Computed values

ZnBeTe2 (I-42d)
functional: r2SCAN+rVV10
square root of the per-axis mean-square displacement (MSD) of Zn at 298 K: 0.110 Å
square root of the per-axis mean-square displacement (MSD) of Be at 298 K: 0.106 Å
square root of the per-axis mean-square displacement (MSD) of Te at 298 K: 0.091 Å

niobium gallium carbide MAX phase (P6$_3$/mmc)
functional: r2SCAN
square root of the per-axis mean-square displacement (MSD) of Nb at 298 K: 0.055 Å
square root of the per-axis mean-square displacement (MSD) of Ga at 298 K: 0.090 Å
square root of the per-axis mean-square displacement (MSD) of C at 298 K: 0.064 Å

LaPdGe2 (Cmcm)
functional: r2SCAN
square root of the per-axis mean-square displacement (MSD) of La at 298 K: 0.084 Å
square root of the per-axis mean-square displacement (MSD) of Pd at 298 K: 0.090 Å
square root of the per-axis mean-square displacement (MSD) of Ge at 298 K: 0.094 Å

Gd$_3$O$_7$Ru (Cmc2$_1$)
functional: r2SCAN
square root of the per-axis mean-square displacement (MSD) of Gd at 298 K: 0.075 Å
square root of the per-axis mean-square displacement (MSD) of Ru at 298 K: 0.059 Å
square root of the per-axis mean-square displacement (MSD) of O at 298 K: 0.094 Å